| Crystal | Case | Functional | Clamped-ion piezoelectric stress constant e33 [C/m2] | Internal-strain contribution to the piezoelectric constant e33 [C/m2] | Clamped-ion elastic modulus C33 [GPa] |
|---|---|---|---|---|---|
| polar orthorhombic (Pca21) HfO2 with Gd on 12.5% of the cation sites and F on 6.25% of the anion sites | stress-free, one quasi-random Hf28Gd4O60F4 cell, single domain, axis 1 the long one and 3 along the polarization as counted from fluorite | r2SCAN+rVV10 | 0.54 | -1.78 | 425 |